DFT results

## pristine Ru(0001) surface, etch step HF(g) → F (on 3 Ru) + H (on 3 Ru) (HF breaking its H-F bond), 1.01 nm² slab cell
r²SCAN+rVV10 results
TS Bader partial charge on the reacting F atom: -0.65 e
TS Bader partial charge on the reacting H atom: 0.19 e

## carbon (Fd-3m), (111) coherent twin boundary, n-type, carrier concentration 2×10²⁰ cm⁻³
LDA on r²SCAN geometries results
remark: not checked against measurements
planar fault energy: 114 mJ/m²

## Mo(110) with one threefold-site O atom per two top-layer Mo atoms (2×1 periodicity), Cl atom (bonded to Ti; one of 2 alike) of intact adsorbed TiCl4, coverage = 0.89/nm2
r²SCAN ΔSCF on r²SCAN+rVV10 geometries results
remark: not checked against measurements; partly dissociated, with a bond stretched by over 18%; at best metastable, as a reacted form is lower
Cl 2p3/2 CLS vs. Ti-bonded Cl in gas-phase TiCl4 (WF of the adsorbate-free surface added): -3.00 eV
initial-state term of ΔE_B(Cl 2p3/2) relative to Cl attached to Ti in TiCl4 gas, after adding the work function Φ of the adsorbate-free surface: -0.70 eV
core-hole screening part of the Cl 2p3/2 CLS relative to Cl bonded to Ti in an isolated TiCl4 molecule, with the pre-adsorption surface work function added to the binding energy: -2.30 eV

## N on O's site in amorphous In-Zn oxide (In:Zn = 1:1), at an O site originally bonded to Zn at 1.92 Å, Zn at 1.96 Å, Zn at 2.04 Å, In at 2.21 Å
HSE06 (relaxed in HSE06) results
remark: a learned potential made the glass; not checked against measurements, and a related check on crystals missed; the RPA puts such levels lower in energy; one site in one model; includes a lasting rearrangement of the glass
trap depth E_c − E_t (1+/1-): 0.13 eV

## hydroxylated α-cristobalite SiO2(101) (single silanols, 4.9 OH/nm²), C atom (in C7H20HfN3; bonded to 2 H, N and C; one of 2 alike) of the adsorbed product of the step O-Hf(NEtMe)3* + MeNH2 → O-Hf(NHMe)(NEtMe)2* + HNEtMe (earlier: Hf(NEtMe)4 binds at O-H and loses NEtMe as HNEtMe), coverage = 0.61/nm2
r²SCAN ΔSCF on r²SCAN+rVV10 geometries results
remark: its lab check passed, but had no case like this; the product may have lower forms
C 1s XPS binding energy referred to the vacuum level of the surface before adsorption and calibrated to a single measured peak: 290.63 eV

## tungsten atom replacing tellurium in a free-standing 2H-WTe2 monolayer
r²SCAN+rVV10 results
lowest-energy charge state for a mid-gap Fermi level: 0.00 e

## one extra Al atom in porous carbon-doped silicon oxide (SiCOH) with two methyl groups for each three Si, q = 0, mean over supercells
r²SCAN results
remark: the glass is a bond-switching model
Bader charge on the aluminum (Al) atom before migration: 2.05 e
total magnetisation at the starting point of the migration path: 1 μB
nearest-neighbor distance of Al in the initial state of migration: 1.68 Å
host strain energy at the start of the migration path: 8.53 eV

## atomic H adsorbed on bare 4H-SiC(11-20), adsorbate loading of 0.93 per nm²
r²SCAN+rVV10 results
remark: this method missed its lab check
E_slab+ads − E_slab − E_ads,free: -3.22 eV
E_ads (vs. ½ H2): -0.89 eV

## gaseous BPh3
PBE0-D3(BJ) results
total dipole moment: 0.00 D
ε_HOMO: -7.15 eV
theoretical H-L gap: 5.24 eV
zero-point vibrational correction: 731.5 kJ/mol
standard molar entropy at 298 K: 494 J/(mol K)
strongest IR band position (harmonic): 1288 1/cm

## the second transition state in the aqueous cleavage of the In-O bond of In(OH)2(H2O)-OIn(OH)2(H2O) (a cluster model of In2O3) by H2SO4, 3 further explicit waters, etchant at 1 mol/L, its parts already together, a path on which the metal first binds the new group; at this point: 2 H transfers
B3LYP-D4/C-PCM results
d(In–O) for the bond to the leaving group: 2.345 Å
imag. freq. (abs. value): 795 1/cm

## gas-phase dissociative ionization e⁻ + Ru(C4H6)(CO) → Ru(CO) + 1,3-C4H6⁺ + 2 e⁻, ligand: butadiene
ωB97M-V//ωB97X-D3(BJ) results
remark: not checked against measurements; unsure, as CCSD(T) disagrees
thermochemical threshold at 0 K: 11.23 eV

## C2H6* dissociation to 2 CH3* on Rh(211)
rev-vdW-DF2 results
d(C–C) at the saddle point for the bond being cleaved: 2.01 Å
imaginary frequency of the transition state (magnitude, rigid slab): 562 1/cm
transition-state net Bader charge of the adsorbate: -0.04 e
zero-point vibrational energy correction to the forward reaction barrier: -0.10 eV

## α-germanium, substitutional Ga impurity (GaGe), 1×10²⁰ cm⁻³ of defects in the -1 charge state, neglecting phonon-carrier scattering
PBEsol (partly with r²SCAN force constants) + T-matrix and Boltzmann transport results
remark: the same calculation in r2SCAN missed its lab check on dopants that give free carriers; the host's gap nearly or wholly closes in this functional
κ_L (300 K, defect mass perturbation only): 49.9 W/(m K)
lattice thermal conductivity at 300 K with defect scattering from force-constant changes only: 46.7 W/(m K)

## Pb2Pd3As (Cmc2_1), r2SCAN-relaxed structure, c < b < a
GGA-PBEsol results
ρ₀λ product along a (constant mean free path approximation): 27.5 ×10⁻¹⁶ Ω m²
ρ₀λ product along b (constant mean free path approximation): 22.5 ×10⁻¹⁶ Ω m²
resistivity–mean free path product for transport along c, constant-λ approximation: 22.9 ×10⁻¹⁶ Ω m²
resistivity × mean free path (constant MFP, based on direction-averaged conductivity): 24.1 ×10⁻¹⁶ Ω m²

## amorphous InGaZnO4 quenched at 270 K/ps, O atom (bonded to 1 In, 1 Ga and 1 Zn; 3.62 Å from the defect) at an O vacancy (charge 0; the missing O was bonded to 1 In, 1 Ga and 2 Zn; nearest metals Ga at 1.7 Å, In at 1.8 Å, Zn at 2.5 Å, Zn at 2.6 Å and Ga at 3.4 Å)
LAK on r²SCAN geometries results
remark: such values missed their lab check; a learned potential made the glass
¹⁷O quadrupolar coupling constant C_Q: -4.25 MHz

## CH2CHCH2 on Ni/Si-terminated NiSi(111)
r²SCAN+rVV10//rev-vdW-DF2 results
remark: the same calculation in rev-vdW-DF2 missed its lab check
ΔE_form (ref. CH4(g) and H2(g)): 1.22 eV

## gas-phase reaction Al(N(CH3)2)(C2H5)2 → Al(C2H5)2 + N(CH3)2
rev-vdW-DF2//PBE0-D3(BJ) results
remark: not checked against measurements
heat of reaction, ΔH, at 298 K: 370.2 kJ/mol

## NH adsorbate layer on the N termination of ε-TaN(10-11), slab cell with a surface area of 1.12 nm²
r²SCAN+rVV10//rev-vdW-DF2 results
remark: not checked against measurements; the surface itself rearranges; a forced packing, past saturation
integral formation energy per adsorbate at 16.1 nm⁻², NH3(g)/H2(g) references: 0.55 eV
integral formation energy per adsorbate at 17.0 nm⁻², NH3(g)/H2(g) references: 0.66 eV

## aqueous oxidation of the Si-C bond of SiF3-CH3 (a cluster model of a low-k organosilicate) by HO2⁻, microsolvated by 3 additional H2O, c(etchant) = 1 mol/L, oxidation in multiple steps
DLPNO-CCSD(T)/CBS//B3LYP-D4 plus ωB97M-V/SMD solvation results
remark: this method missed its lab check
ΔG of the reactant complex vs. separated reactants (25 °C): 34.3 kJ/mol
Gibbs energy of the addition intermediate at 25 °C measured from the isolated reactants: -20.3 kJ/mol
Gibbs energy of the second transition state relative to the separated reactants (Si-O forms, C-O forms, Si-C breaks, O-O breaks and H transfer, 25 °C): 62.3 kJ/mol
Gibbs free energy of the product complex relative to the separated reactants at 25 °C: -391.0 kJ/mol

## β-silicon nitride (P6_3/m), native N interstitial (N_i), spin magnetic moments of 1 and 0 μB in charge states 0 and -1, respectively, metastable in charge state 0
DD-r²SCAN results
remark: such barriers missed their lab check, and real ones can be far lower
electron capture barrier E_b (classical, CCD, initial charge state q = 0): 2.34 eV
Marcus activation energy for electron capture by the defect in charge state 0: 1.24 eV
Marcus activation energy for hole capture by the defect in charge state -1: 0.10 eV

## Lu-doped zinc-blende Al0.67Sc0.33N (2.08% of cations replaced), no applied stress, one SQS realization with cell contents Al31Sc16LuN48
DFT-LDA results
remark: not checked against measurements
relative energy with respect to the wurtzite phase: 111.4 meV per formula unit

## monoclinic hafnium oxide, W-for-Hf substitution (WHf), most stable geometry for each charge state
HSE results
remark: the supercell may bias an open shell's anisotropy; not checked against measurements
strain derivative of the formation energy in charge state 0 under tensile biaxial strain in the (001) plane: 40 meV/%
slope of defect formation energy vs. axial tensile strain, uniaxial stress in the [100] direction, q = 0: 8 meV/%

## one Al atom on defect-free freestanding single-layer 1H-MoSe2
rev-vdW-DF2 on r²SCAN+rVV10 geometries results
remark: not checked against measurements
through-sheet diffusion barrier from where the atom lands: 2.23 eV

## [Sb(C2H3O2)(OH)2(H2O)] in water, square pyramidal, singlet, ligand bound by 2 carboxyl O; ligand, in any protonation state: acetate
B3LYP-D4/C-PCM with 12 explicit outer waters results
⟨r(Sb–O_carboxyl)⟩: 2.555 Å
average Sb–O(hydroxide) bond length: 2.008 Å
⟨r(Sb–OH2)⟩: 2.531 Å
no. of H-bonds donated to outer H₂O: 3
number of hydrogen bonds donated to the solute by outer-shell water molecules: 6